First-principles data

When an O atom (neighbours Ga at 1.89 Å (which has 4 O), Zn at 2.00 Å (4 O), Zn at 2.12 Å (4 O), Zn at 2.13 Å (4 O); 2.41 Å from the defect) at an O vacancy (charge 0; the missing O was bonded to 1 In and 3 Zn; nearest metals In at 1.5 Å, Zn at 2.0 Å, Zn at 2.1 Å, Zn at 2.2 Å and Ga at 3.9 Å) in amorphous InGaZnO4 (1 eV broadening, energy scale calibrated to ZnO's measured peak) is calculated with r2SCAN with half a core hole (remark: not checked against measurements; a learned potential made the glass), the O K-edge σ_abs at peak 1 of 3 is 1.45 Mb, the absolute height of the 2nd of 3 peaks in the oxygen K-edge absorption spectrum is 0.85 Mb and the O K-edge XANES peak cross-section (peak 3 of 3) is 0.51 Mb.
We ran LAK with a full core hole on r2SCAN geometries on an O atom (neighbours In at 2.08 Å (which has 6 O), In at 2.12 Å (5 O), In at 2.13 Å (5 O)) in amorphous indium gallium zinc oxide with an atomic ratio of In:Ga:Zn = 4:1:1 (defect-free, melt-quenched sample 3, broadened by 1 eV, energy scale aligned to the experimental peak of ZnO) (remark: not checked against measurements; a learned potential made the glass) and found that its O K-edge σ_abs at peak 1 of 3 is 0.94 Mb, its absolute height of the 2nd of 3 peaks in the oxygen K-edge absorption spectrum is 0.64 Mb and its O K-edge XANES peak cross-section (peak 3 of 3) is 0.40 Mb.
When an O atom (neighbours Ga at 1.84 Å (which has 4 O), In at 2.10 Å (5 O), In at 2.13 Å (5 O)) in amorphous In-Ga-Zn oxide (In:Ga:Zn = 4:2:3) (defect-free, quenched sample 2, 1 eV broadening, energy scale calibrated to ZnO's measured peak) is calculated with r2SCAN with a full core hole (remark: not checked against measurements; a learned potential made the glass), the O K-edge σ_abs at peak 1 of 2 is 0.75 Mb and the absolute height of the 2nd of 2 peaks in the oxygen K-edge absorption spectrum is 0.91 Mb.
When an O atom (neighbours Zn at 1.89 Å (which has 3 O), Zn at 2.05 Å (5 O), Zn at 2.06 Å (4 O), Zn at 2.15 Å (4 O); 2.86 Å from the defect) at an O vacancy (charge 0; the missing O was bonded to 4 Zn; nearest metals Zn at 1.7 Å, Zn at 1.8 Å, Zn at 2.0 Å, Zn at 2.1 Å and Zn at 2.8 Å) in amorphous In-Ga-Zn oxide (In:Ga:Zn = 1:1:4) (1 eV broadening, energy scale calibrated to ZnO's measured peak) is calculated with r2SCAN with a full core hole (remark: not checked against measurements; a learned potential made the glass), the O K-edge σ_abs at peak 1 of 4 is 1.02 Mb, the absolute height of the 2nd of 4 peaks in the oxygen K-edge absorption spectrum is 0.75 Mb, the O K-edge XANES peak cross-section (peak 3 of 4) is 0.69 Mb and the σ_peak (O K-edge, peak 4 of 4) is 0.46 Mb.
When an O atom (neighbours Ga at 1.85 Å (which has 4 O), Ga at 1.94 Å (4 O), Ga at 1.99 Å (5 O)) in amorphous Ga2O3 (defect-free, melt-quenched sample 3, broadened by 1 eV, energy scale aligned to the experimental peak of ZnO) is calculated with r2SCAN with a full core hole (remark: not checked against measurements; a learned potential made the glass), the O K-edge σ_abs at peak 1 of 2 is 1.44 Mb and the absolute height of the 2nd of 2 peaks in the oxygen K-edge absorption spectrum is 0.87 Mb.
We ran r2SCAN with a full core hole on an O atom (of a hydroxyl; neighbours Zn at 2.08 Å (which has 4 O), Zn at 2.08 Å (4 O), Zn at 2.23 Å (4 O); H at 0.971 Å; 0.97 Å from the defect) at interstitial H (charge +1; as a hydroxyl; nearest metals Zn at 2.5 Å, Zn at 2.6 Å, Zn at 2.6 Å, Zn at 2.7 Å and Zn at 2.7 Å) in amorphous oxide of In and Zn in the atomic ratio 1:1 (spectral broadening 1 eV, measured ZnO peak used as the energy calibration standard) (remark: not checked against measurements; a learned potential made the glass; the structure isn't a minimum in HSE06; includes a lasting rearrangement of the glass) and found that its O K-edge σ_abs at peak 1 of 2 is 1.71 Mb and its absolute height of the 2nd of 2 peaks in the oxygen K-edge absorption spectrum is 0.56 Mb.
We ran LAK with a full core hole on r2SCAN geometries on an O atom (neighbours Ga at 1.85 Å (which has 4 O), Zn at 1.96 Å (4 O), Zn at 2.06 Å (4 O), In at 2.27 Å (6 O); 2.86 Å from the defect) at an O vacancy (charge +2; the missing O was bonded to 1 In, 1 Ga and 2 Zn; nearest metals Zn at 2.4 Å, In at 2.4 Å, Zn at 2.6 Å, Ga at 2.8 Å and Ga at 3.6 Å) in amorphous indium gallium zinc oxide with an atomic ratio of In:Ga:Zn = 1:1:2 (spectral broadening 1 eV, measured ZnO peak used as the energy calibration standard) (remark: not checked against measurements; a learned potential made the glass; includes a lasting rearrangement of the glass) and found that its O K-edge σ_abs at peak 1 of 4 is 0.74 Mb, its absolute height of the 2nd of 4 peaks in the oxygen K-edge absorption spectrum is 0.88 Mb, its O K-edge XANES peak cross-section (peak 3 of 4) is 0.85 Mb and its σ_peak (O K-edge, peak 4 of 4) is 0.49 Mb.
When an O atom (neighbours Ga at 1.83 Å (which has 5 O), In at 2.08 Å (5 O), In at 2.11 Å (6 O)) in amorphous indium gallium zinc oxide with an atomic ratio of In:Ga:Zn = 3:1:2 (defect-free, melt-quenched sample 2, broadened by 1 eV, energy scale aligned to the experimental peak of ZnO) is calculated with r2SCAN with half a core hole (remark: not checked against measurements; a learned potential made the glass), the O K-edge σ_abs at peak 1 of 4 is 1.00 Mb, the absolute height of the 2nd of 4 peaks in the oxygen K-edge absorption spectrum is 0.94 Mb, the O K-edge XANES peak cross-section (peak 3 of 4) is 0.78 Mb and the σ_peak (O K-edge, peak 4 of 4) is 0.52 Mb.